zirconium tritelluride (100) [#63] by r²SCAN+D4 -> work function φ 4.94 eV
LuCuMgTe3 [R3m] by r2SCAN -> mass per unit volume 6.06 g/cm3, energy above the lowest-energy combination of other phases 50 meV per atom, cohesive energy of the solid 3.76 eV/atom